Calculated properties

We ran r2SCAN+rVV10 on orthorhombic Nb<sub>5</sub>B<sub>6</sub>(010) on top of orthorhombic NbB(010), lattice match 2 and found that its work of separation is 7.48 J/m², its shortest distance across is 2.56 Å and its contact potential is -0.0459 eV.